Computed values

At the DFT (r2SCAN) level, a neutral Pd monovacancy in PdAl$_3$ intermetallic (P2$_1$/m) (Pd-rich) shows a defect formation energy of 2.49 eV.
According to DFT (r2SCAN), a neutral Sn monovacancy in Ba$_3$Rh$_4$Sn$_4$ intermetallic (I-43m) (Sn-rich) has a defect formation energy of 2.37 eV.
At the r2SCAN+rVV10 level, a neutral W monovacancy in WSeS (P-3m1) (W-rich) shows a defect formation energy of 5.87 eV.
According to r2SCAN+rVV10, a neutral Te monovacancy in ordered Mg$_{0.8}$Cd$_{0.2}$Te (I-4) (Te-rich) has a defect formation energy of 3.44 eV.
According to DFT (r2SCAN), a neutral Sr monovacancy in Sr$_3$Ag$_4$Sn$_4$ intermetallic (Immm) (Sr-rich) has a defect formation energy of 3.42 eV.
According to DFT (r2SCAN), a neutral N monovacancy in Ca$_3$AlN$_3$ (calcium aluminum nitride) (P2$_1$/c) (N-rich) has a defect formation energy of 4.29 eV.
According to r2SCAN+rVV10, a neutral Se monovacancy in CdAg$_2$SiTe$_2$Se$_2$ (Fmm2) (Se-rich) has a defect formation energy of 2.12 eV.
At the DFT (r2SCAN) level, a neutral Zr monovacancy in ZrSn$_2$O$_6$ (zirconium tin oxide) (P-31m) (Zr-rich) shows a defect formation energy of 18.36 eV.
According to r2SCAN+U, a neutral O monovacancy in CoCu$_2$B$_2$O$_6$ (P2$_1$/c) (O-rich) has a defect formation energy of 3.46 eV.
According to r2SCAN+rVV10, a neutral Hg monovacancy in Hg$_2$BeTe$_3$ (mercury beryllium telluride) (Cmc2$_1$) (Hg-rich) has a defect formation energy of 1.23 eV.
According to DFT (r2SCAN), a neutral Nb monovacancy in NbCoGe (niobium cobalt germanide) (Pnma) (Nb-rich) has a defect formation energy of 2.77 eV.
According to r2SCAN+rVV10, a neutral O monovacancy in V$_2$MoO$_8$ (vanadium molybdenum oxide) (Cmm2) (O-rich) has a defect formation energy of 0.47 eV.
At the r2SCAN+rVV10 level, a neutral Zn monovacancy in wurtzite-derived Zn$_2$PN$_3$ (Zn-rich) shows a defect formation energy of 4.74 eV.
According to r2SCAN+rVV10, a neutral Se monovacancy in ordered MgTe$_{0.25}$Se$_{0.75}$ (R-3m) (Se-rich) has a defect formation energy of 4.52 eV.
At the DFT (r2SCAN) level, a neutral Cu monovacancy in YCuS$_2$ (yttrium copper sulfide) (P3m1) (Cu-rich) shows a defect formation energy of 0.58 eV.
According to DFT (r2SCAN), a neutral Sn monovacancy in ScAg$_2$Sn intermetallic (P4/mmm) (Sn-rich) has a defect formation energy of 2.04 eV.